Calculated properties

With PW91, we obtain for VCr2AlO6 [R3] (-2% biaxial strain in the (0001) plane) (remark: not the ground state) a maximum atom-resolved spin moment of 2.872 μB.
Calculations on GeSb2Se4 [I-4m2] (at 1.5 GPa) with DFT-PBEsol yield a unit-cell edge length a of 5.606 angstrom, a c-axis length of 11.03 angstrom, a mass density of 6.054 g/cm^3, an average distance from each atom to its closest neighbor of 2.765 angstrom, a shortest Ge–X distance (X in the first shell) of 2.713 angstrom and a longest Ge–X distance (X = first-shell neighbor) of 2.804 angstrom.
With DFT (LDA), we obtain for Se8SnTi2V [P-3m1, no. 164] (remark: doubtful: it includes the strain energy of another functional's geometry) a formation enthalpy of -0.77 eV atom⁻¹.
With DFT-PBEsol, we obtain for TiGeSiN4 [Pm] (remark: doubtful) an orientationally averaged effective hole mass (harmonic average) of 1.135 m0.